First-principles data

Ru3ZrC (space group Pm-3m), molybdenum substitutional on zirconium, 1 in every 8 substituted / SCAN / density of states within about 0.4 eV of the Fermi energy 0.349 states/eV per atom
HfTeH2 (space group R3m), antimony substitutional on tellurium, 1 in every 16 substituted / rMS-RPBEl (remark: doubtful: it includes the strain energy of another functional's geometry) / substitution energy E_sub 1.2 eV
Bi2Ge3O9 (space group P6_3/m), rhenium substitutional on bismuth, 1 in every 4 substituted / DFT (r2SCAN) (remark: doubtful: two programs disagree under PBEsol) / largest local spin magnetic moment μ_spin 1.165 Bohr magnetons
Hg6SSe5 (space group P1), iodine substitutional on selenium (site 5 of 5), 1 in every 10 substituted / PET-OMat-S+D3(BJ) (machine-learned potential) / substitution energy E_sub -0.4 eV
SeS (space group P1), antimony substitutional on selenium (site 1 of 3), 1 in every 12 substituted / SCAN0 (remark: doubtful: a missing or small moment may come from starting with too little spin, or none) / calculated widest gap in the density of states around E_F 1.529 eV / calculated energy gap between occupied and unoccupied states 0.000 eV / total spin moment per cell 0.000 Bohr magnetons / largest local spin magnetic moment μ_spin 0.000 Bohr magnetons
Sb2Ge2O7 (space group C2/m) / M06 / calculated E_gap 3.5 eV
In2ZnPdPt2Hf3 (space group Cm), neutral palladium-on-hafnium antisite defect (6-fold site), 27-site supercell, all Δμ = 0 relative to the elemental phases / DFT-PBEsol (remark: doubtful: it relaxed to a cell whose proportions differ from the given one's by over 8%) / ΔE_f 1.5 eV
VCl3 (space group R-3), sheet, 2 layers / rev-vdW-DF2 / energy of cleavage 0.2 J/m²
W2V (space group I4/mmm), manganese substitutional on vanadium, 1 in every 9 substituted / MACE-MPA-0 (machine-learned potential) / substitution energy E_sub 0.4 eV
Bi3In2Ca2 (001) (space group C2/m), 10.5 Å thin film / EV93 / calculated E_gap 0.0 eV
NiRhSi3Ge (space group Pm) / MACE-MPA-0 (machine-learned potential) / bulk modulus B_0 146 GPa
CuMnBiSe3 (space group P21/m), (010) surface, 7.9 Å film / DFT (r2SCAN) (remark: not the ground state) / ionization potential 5.2 eV
Al5InN3As3 (space group Cm), phosphorus substitutional on arsenic (site 2 of 3), 1 in every 9 substituted / DFT-PBEsol / density of states within about 0.4 eV of the Fermi energy 0.071 states/eV per atom
Ga3Ag2Ba (space group P6/mmm) / PET-MAD-S 1.6 (machine-learned potential) / volume per atom 22 Å³/atom
Nb4Ta2CN5 (100) (space group C2/m), 11.3 Å thin film / hybrid DFT (HSE06) / density of states within about 0.2 eV of the Fermi energy 0.177 states/eV per atom
AlCuPdRh (space group F-43m), neutral copper-on-rhodium antisite defect, calculated in a cell of 32 atoms / DFT-PBEsol / density of states within about 0.4 eV of the Fermi energy 0.285 states/eV per atom